Computed values

Calculations on the reaction CH2CH* + O* → C2H2* + OH* on the Mo(110) surface with harmonic transition-state theory on rev-vdW-DF2 (remark: this method missed its lab check on barriers; a lower path, on which other bonds change too, may exist) yield a log10 of the forward rate constant in s⁻¹ (200 °C, per site at unit coverages) of 0.2, a log10 of the forward rate constant in s⁻¹ (300 °C, per site at unit coverages) of 2.5, a log10 of the forward rate constant in s⁻¹ (400 °C, per site at unit coverages) of 4.1 and a log10 of the backward rate constant in s⁻¹ (300 °C, per site at unit coverages) of 2.8.
Calculations on the elementary step CH3C(CH)C(CH2)CH2* + * → CH3C(C)C(CH2)CH2* + H* on Ru(10-15) with harmonic transition-state theory on rev-vdW-DF2 (remark: this method missed its lab check on barriers) yield a log10 of the forward rate constant in s⁻¹ (200 °C) of 12.6, a log10 of the forward rate constant in s⁻¹ (300 °C) of 12.8, a log10 of the forward rate constant in s⁻¹ (400 °C) of 12.9 and a log10 of the backward rate constant in s⁻¹ (300 °C, per site at unit coverages) of 5.8.
Calculations on the elementary step SiHF3* + * → SiF3* + H* on Rh(111) with harmonic transition-state theory on r2SCAN+rVV10//rev-vdW-DF2 (remark: the same calculation in rev-vdW-DF2 missed its lab check on barriers; it probably has a faster way to split; no saddle was found on the path; the slab's lower magnetic state isn't used) yield a log10 of the forward rate constant in s⁻¹ (200 °C) of 12.4, a log10 of the forward rate constant in s⁻¹ (300 °C) of 12.6, a log10 of the forward rate constant in s⁻¹ (400 °C) of 12.7, a log10 of the backward rate constant in s⁻¹ (300 °C, per site at unit coverages) of -0.6 and a log10 of the reaction probability per collision from the gas (300 °C) of -0.2.